Task: estimate the ωB97M-V//r2SCAN+rVV10 result for Ta(OMe)5 adsorbed on α-cristobalite SiO2(101) with 4.9 single silanols per nm² (molecular adsorption, coverage 0.61 nm⁻²) (remark: the same calculation in r2SCAN+rVV10 missed its lab check; counts from the monomer, though the vapour can be largely dimers).
Answer: adsorption energy (negative if bound) -1.41 eV

Q: What does rev-vdW-DF2//r2SCAN+rVV10 give for InMe3 adsorbed on Si(111), with one CH3 on each top Si atom (molecular adsorption, coverage 0.87 nm⁻²) (remark: not checked against measurements)?
A: The adsorption energy (negative if bound) is -0.41 eV.

Task: estimate the HSE06-D3//r2SCAN+rVV10 result for W(NtBu)2(NMe2)2 adsorbed on bare α-Al2O3(0001) (molecular adsorption, coverage 0.73 nm⁻²) (remark: not checked against measurements).
Answer: adsorption energy (negative if bound) -4.11 eV

Q: What does rev-vdW-DF2//r2SCAN+rVV10 give for SiCl4/a-HfO2 with 6.7 surface OH groups per nm² (molecular adsorption, coverage 0.84 nm⁻²) (remark: not checked against measurements; one small patch, and a learned potential made the glass; at best metastable, as a reacted form is lower in r2SCAN+rVV10)?
A: The adsorption energy (negative if bound) is -1.16 eV.

Q: What does r2SCAN+rVV10 give for Cl2 adsorbed on hydroxylated monoclinic ZrO2(-111), with 4.5 bridging OH per nm² (coverage 0.75 per nm², intact) (remark: not checked against measurements; at best metastable, as a reacted form is lower in r2SCAN+rVV10; a bond of the surface opens)?
A: The adsorption energy (negative if bound) is -0.93 eV.

Q: What does rev-vdW-DF2 give for SiHMe3 adsorbed on Ru(0001), with a full layer of H in fcc hollows (coverage 0.99 per nm², intact) (remark: not checked against measurements)?
A: The adsorption energy (negative if bound) is -0.33 eV.

Task: estimate the rev-vdW-DF2 result for Mo(CH2CHCHCH2)3 adsorbed on Mo(110) (remark: this method missed its lab check; some starts fell apart, so it may be short-lived).
Answer: adsorption energy (negative if bound) -6.21 eV and formation energy (against Mo(s), CH4(g) and H2(g)) 7.71 eV

Task: estimate the HSE06-D3//r2SCAN+rVV10 result for SiMe3(NMe2) adsorbed on β-Si3N4(0001) with 6.0 F and 6.0 NH per nm² (molecular adsorption, coverage 0.67 nm⁻²) (remark: not checked against measurements).
Answer: adsorption energy (negative if bound) -0.57 eV